As measured, Fe (Im-3m) has a plasma energy of 4.1 eV. According to r²SCAN, iron (Fe) in P6₃/mmc, No. 194 has a Drude plasma frequency of 6.75 eV, a root mean square (RMS) electron velocity on the Fermi surface of 5.49 ×10⁵ m/s, an electrical resistivity times electron MFP of 8.14 ×10⁻¹⁶ Ω m², an ω_p,min of 6.61 eV, a largest intraband plasma frequency of 6.82 eV and a resistivity × MFP along the best axis of 7.51 ×10⁻¹⁶ Ω m².
At the r²SCAN level, Ni₂Co in C2/m, No. 12 shows a V_zz at the Co nucleus of 0.71 ×10²¹ V/m², a (V_xx − V_yy)/V_zz at the Co site of 0.28, a magnitude of the Co quadrupole coupling constant of 7.22 MHz and a maximum cobalt nuclear quadrupole resonance (NQR) frequency of 1.53 MHz.
At the r2SCAN shifted to the HSE06 gap level, ZnBiO₃ in R3, No. 146 shows a refractive index at 589 nm (E ⊥ c) of 3.02 and a refractive index n_c at 589 nm of 2.75.
At the r²SCAN level, InAgZr in P6̄m2, No. 187 shows a partial DOS of Zr 4d states at E_F per eV and Zr atom of 0.68, a partial DOS of Ag 4d states at E_F per eV and Ag atom of 0.040, a partial DOS of In 5s states at E_F per eV and In atom of 0.003 and a partial DOS of In 5p states at E_F per eV and In atom of 0.085.